Simulation summary

* CH4N2O (Pnma), at 2 GPa: HSE06+BSE binding energy of the lowest direct exciton 2.077 eV, energy of the lowest bright exciton 5.685 eV, refractive index at 589 nm with excitons 1.735
* NaHSe (sodium hydrogen selenide) (C2/m): HSE06+BSE binding energy of the lowest direct exciton 0.772 eV, energy of the lowest bright exciton 2.701 eV, onset of strong absorption (10 per μm) 2.613 eV, reflectance at 589 nm 13.12 %, refractive index at 589 nm 2.136
* LaCuO2 (P63/mmc): HSE06+BSE (remark: doubtful) binding energy of the lowest direct exciton 0.798 eV, energy of the lowest bright exciton 3.391 eV, onset of strong absorption (10 per μm) 3.248 eV, reflectance at 589 nm 15.43 %, refractive index at 589 nm 2.294
* trigonal lithium niobate, shear strain of +6.75% between the [0001] and [11-20] directions: HSE06+BSE binding energy of the lowest direct exciton 0.592 eV, refractive index at 589 nm with excitons 2.338; vs measured: unstrained LiNbO3 (R3c): refractive index 2.15 (at 1300 nm)
* CSe2 (carbon diselenide) (P4_2/mnm): HSE06+BSE binding energy of the lowest direct exciton 2.207 eV, energy of the lowest bright exciton 2.604 eV
* C2H8ClNOSi (P-1): G0W0+BSE binding energy of the lowest direct exciton 2.559 eV, energy of the lowest bright exciton 5.458 eV, refractive index at 589 nm with excitons 1.599
* NaBaLaBr6 (P3), +1% biaxial strain in the (0001) plane: HSE06+BSE (remark: doubtful) binding energy of the lowest direct exciton 0.980 eV, energy of the lowest bright exciton 4.332 eV, refractive index at 589 nm with excitons 2.047
* C6H6Ga2F2O4 (P-1): HSE06+BSE binding energy of the lowest direct exciton 1.543 eV, energy of the lowest bright exciton 3.136 eV, refractive index at 589 nm with excitons 1.836
* BeNaKGeCl6 (R3): HSE06+BSE binding energy of the lowest direct exciton 1.775 eV, energy of the lowest bright exciton 3.627 eV, refractive index at 589 nm with excitons 1.823
* Mg2LaTaO6 (R-3), at 5 GPa: HSE06+BSE (remark: doubtful) binding energy of the lowest direct exciton 1.008 eV, energy of the lowest bright exciton 5.124 eV, onset of strong absorption (10 per μm) 4.970 eV, reflectance at 589 nm 12.64 %, refractive index at 589 nm 2.103
* PbCaCl4 (C2/m): HSE06+BSE binding energy of the lowest direct exciton 0.598 eV, energy of the lowest bright exciton 4.070 eV, refractive index at 589 nm with excitons 2.085
* argyrodite Li6PO5Cl: HSE06+BSE binding energy of the lowest direct exciton 1.035 eV, energy of the lowest bright exciton 6.289 eV, onset of strong absorption (10 per μm) 6.073 eV, reflectance at 589 nm 7.238 %, refractive index at 589 nm 1.736